Calculations on ordered CuAl0.5In0.25Ga0.25O2 in C2/m with DFT (LDA) (remark: doubtful: it includes the strain energy of another functional's geometry) yield an alloy formation enthalpy from the P2/m parent compounds Cu2AlGaO4 and Cu2AlInO4 of 14.86 meV per atom.